formula	functional	result
film of orthorhombic PtGe2(101) on cubic C(100), fit 3	r2SCAN+rVV10	shortest interfacial contact distance 1.95 Å
film of trigonal PtSe2(0001) on hexagonal Si3N4(0001)	r2SCAN+rVV10	shortest interfacial contact distance 2.50 Å; interfacial dipole shift -1.09 eV
P21/c MoO2(010) on P-6m2 GaSe(0001)	r2SCAN+rVV10	shortest interfacial contact distance 2.99 Å; interfacial dipole shift -0.151 eV
Pm-3m Ti3AlC(100) on P42/nmc Zn3P2(001)	r2SCAN+rVV10	shortest interfacial contact distance 2.43 Å; interfacial dipole shift 0.771 eV